Simulation summary

Au₅Cu₆Pt [#71]
functional: PBEsol
volume: 14 Å³/atom

CmAs (001) [#225], t_film = 5.8 Å
functional: HISS
calculated electronic band gap: 0.0 eV

Mo₂S₈VZr [#25]
functional: optB88-vdW
density of states within about 0.4 eV of the Fermi energy: 0.553 states/eV per atom

AsBr₂SbSr₄ [#119]
functional: HSE06
ΘD (elastic): 203.0 K

BiBrClO₈Sb₄Y [#107]
functional: SevenNet-0 (machine-learned potential)
bulk modulus K: 60 GPa

Mo₈Ru [#139], neutral Mo monovacancy (next to 8 Mo), periodic cell with 27 atoms
functional: PBEsol
density of states within about 0.4 eV of the Fermi energy: 0.826 states/eV per atom

calcium titanate-type magnesium aluminum oxide, Na-for-Al substitution, site fraction 1/12
functional: PBEsol
M_tot per cell: 1.972 μ_B
maximum spin magnetic moment on a single atom: 0.274 μ_B

Ru2CoNi [P-6m2], neutral Ni-on-Ru antisite, 36-atom cell
functional: r2SCAN
density of states within about 0.4 eV of the Fermi energy: 1.089 states/eV per atom
spin polarization around the Fermi energy: 12.23 %
maximum spin magnetic moment on a single atom: 1.836 μ_B

AlCuIn [#46]
functional: PBEsol
density of states within about 0.4 eV of the Fermi energy: 0.343 states/eV per atom

Ba₄CoO₈Ta [#65]
functional: HSE06
calculated energy gap between occupied and unoccupied states: 2.816 eV
maximum spin magnetic moment on a single atom: 3.115 μ_B

Bi₂Sb₄SeTe₈ [#12], two-dimensional crystal, 1 monolayer
functional: r²SCAN+D3(BJ)
ionization potential (IP): 5.1 eV

CsH₄Pd₂Rb₃ [#38]
functional: N12
ΔHf: -0.1 eV atom⁻¹

ordered K₂.₅Na₀.₅P [#156]
functional: LDA
remark: doubtful: it includes the strain energy of another functional's geometry
mixing energy relative to Na₃P and K₃P in the P63/mmc structure: 23.60 meV atom⁻¹

β-gallium(II) selenide, Rh-for-Se substitution, site fraction 1/16
functional: rMS-RPBEl
remark: doubtful: it includes the strain energy of another functional's geometry
substitution energy E_sub: 3.2 eV

Ir₄La₂Si₃V [#115]
functional: r²SCAN+D3(BJ)
density of states within about 0.4 eV of the Fermi energy: 0.571 states/eV per atom
spin polarization around the Fermi energy: -6.96 %
maximum spin magnetic moment on a single atom: 0.931 μ_B

Ni₂O₇PV [#8], neutral O monovacancy (site 1 of 5), 33-atom supercell, referenced to the pure elements
functional: r2SCAN
remark: doubtful
formation energy E_f: 4.5 eV

CdSiPAs [Cc], (010) surface, 8.1 Å film
functional: HISS
E_vac − E_CBM: 4.1 eV

CdClO₂Sb (110) [#11], t_film = 6.6 Å
functional: r²SCAN+rVV10
E_vac − E_CBM: 3.5 eV

In2Al5P2As5 [Cm], neutral P-on-As antisite (site 3 of 5), 42-atom cell, from the pure elements
functional: LDA
remark: doubtful: it includes the strain energy of another functional's geometry
formation energy E_f: -0.1 eV

Cu₂Si₂Y (100) [#139], t_film = 5.9 Å
functional: HSE06
calculated electronic band gap: 0.0 eV

MoPdV₂, film, in (110) orientation,, around 11 angstroms thick, outermost palladium swapped out for platinum
functional: r2SCAN
density of states within about 0.2 eV of the Fermi energy: 1.006 states/eV per atom

ordered Cd₀.₂₅Zn₀.₇₅Te [#1], Hg-for-Cd substitution, site fraction 1/4
functional: r2SCAN
substitution energy E_sub: 0.7 eV

ordered LaP₀.₅As₀.₅ (110) [#123], t_film = 9.1 Å
functional: HSE06
calculated electronic band gap: 0.2 eV

InNp₂Pt₂ (100) [#127], t_film = 3.8 Å
functional: MACE-MPA-0 (machine-learned potential)
specific surface energy: 1.2 J m-2